First-principles data

PBEsol on HSE06 geometries run on rutile TiO2 (P4_2/mnm, #136), titanium-site chromium, charge 0, spin 1, about C2 symmetry, nucleus: Ti with 6 O at 1.92 to 2.05 Å, 3.52 Å from the atom with the most spin, mean of 4 alike (remark: hardly checked against measurements for such a metal) finished: ⁴⁷Ti Fermi contact term a_iso = -0.88 MHz, ⁴⁷Ti anisotropic hyperfine coupling b (A∥ = a + 2b) = -0.22 MHz